First-principles data

formula	space group	theory	result
ZrZnGa	P4/nmm, tetragonal	r2SCAN meta-GGA	E_f -0.52 eV atom⁻¹
LiTi4Si4	Pm, monoclinic	r2SCAN meta-GGA	mass density 3.91 g/cm³; energy above the convex hull of competing phases 217 meV atom⁻¹; atomization energy per atom 4.83 eV atom⁻¹; total density of states (TDOS) at EF 0.55 per eV per atom